At the LDA level, Mn4VFeAl2 in P4/mmm shows a density of states within about 0.4 eV of the Fermi energy of 0.985 states/eV per atom, a spin polarization near the Fermi level of -22.25 % and a maximum atom-resolved spin moment of 1.533 Bohr magnetons.
According to r2SCAN+D3(BJ), Bi substituting for Se (next to 2 Ta and 1 W) in TaWS3Se in P1 (1 in 4) has a density of states within about 0.4 eV of the Fermi energy of 0.358 states/eV per atom.
According to HSE06, substitutional tungsten on the nickel site in Co3Ni in P63/mmc (1 of 6 replaced) (remark: doubtful: the cells may be in different spin or electronic states, so their differences needn't come from the stated change) has a density of states within about 0.4 eV of the Fermi energy of 0.324 states/eV per atom, a spin polarization near the Fermi level of -29.27 %, a total magnetic moment per cell of 36.28 Bohr magnetons and a maximum atom-resolved spin moment of 2.101 Bohr magnetons.
At the MS-PBEl level, Fe8Al in I4/mmm shows a density of states within about 0.4 eV of the Fermi energy of 0.822 states/eV per atom, a spin polarization near the Fermi level of -31.13 % and a maximum atom-resolved spin moment of 2.511 Bohr magnetons.
At the N12 level, Pd15AuIn8 in Cm shows a density of states within about 0.4 eV of the Fermi energy of 0.369 states/eV per atom.
At the r2SCAN+SOC level, substitutional cadmium on the indium site in MgLaAgIn in F-43m (1 of 8 replaced) shows a density of states within about 0.4 eV of the Fermi energy of 0.380 states/eV per atom.
According to HSEsol, the neutral niobium self-interstitial in Nb2F5 in Im-3m (42 atoms per supercell) (remark: doubtful: the average over energy may be far from the value at the Fermi level itself, and can even change the other way) has a density of states within about 0.4 eV of the Fermi energy of 0.087 states/eV per atom.
At the r²SCAN level, Zr4RhCu3 in R-3m shows a density of states within about 0.4 eV of the Fermi energy of 0.831 states/eV per atom.
According to optB88-vdW, substitutional niobium on the zirconium site (site 3 of 3) in Zr3SSe3Te2 in P3m1 (1 of 12 replaced) has a density of states within about 0.4 eV of the Fermi energy of 0.333 states/eV per atom.
At the vdW-DF3-opt1 level, TaNiTe2 in Pmna shows a density of states within about 0.4 eV of the Fermi energy of 0.470 states/eV per atom.
At the HSE03 level, Nb14WPt in Cmmm shows a density of states within about 0.4 eV of the Fermi energy of 0.885 states/eV per atom.
According to r²SCAN, a neutral Au-on-Bi antisite in CaAuBi in R-3m (24-atom cell) has a density of states within about 0.4 eV of the Fermi energy of 0.173 states/eV per atom.